Calculated properties

Crystal; Symmetry; System; Method; Result
Pb3ZrTiSnO9; Cm; -0.5% biaxial strain in the (010) plane; PET-OMAD-S (machine-learned potential); "strain energy per atom 0.420 meV per atom; average in-plane stress (σ_xx + σ_yy)/2 (tensile > 0) -0.998 GPa"
ordered Ta0.8Nb0.2Mo; P4/mmm, no. 123; +2.25% shear, axes [100] and [001]; SevenNet-l3i5 (machine-learned potential); "strain energy per atom 1.410 meV per atom; tangential stress 1.188 GPa"
CrIr3; Pm-3m; -0.75% uniaxial strain along [111]; PET-OMat-S (machine-learned potential); "strain energy per atom 1.503 meV per atom; applied uniaxial stress (σ > 0 for tension) -4.609 GPa"
Ga2AlAs3; Cmc2_1, no. 36; -1% uniaxial strain parallel to [100]; DFT-PBEsol; "strain energy per atom 0.814 meV per atom; applied uniaxial stress (σ > 0 for tension) -1.116 GPa"
La2Y3LuO9; P3m1, no. 156; -1.2% uniaxial strain parallel to [0001]; DFT (r2SCAN); "strain energy per atom 0.862 meV per atom; applied uniaxial stress (σ > 0 for tension) -1.401 GPa"
Ruddlesden-Popper strontium orthostannate; I4/mmm, no. 139; -1% uniaxial strain parallel to [110]; PET-OMAD-S (machine-learned potential); "strain energy per atom 0.680 meV per atom; applied uniaxial stress (σ > 0 for tension) -1.474 GPa"
CoSn2; I4/mcm; +3% uniaxial strain along [100], other dimensions held; SevenNet-0 (machine-learned potential); "strain energy per atom 5.391 meV per atom; applied uniaxial stress (σ > 0 for tension) 2.914 GPa"
AuNi2InSn4; P-3m1, no. 164; +1% equibiaxial strain in (11-20); PET-MAD-S 1.6 (machine-learned potential); "strain energy per atom 1.871 meV per atom; average in-plane stress (σ_xx + σ_yy)/2 (tensile > 0) 1.407 GPa"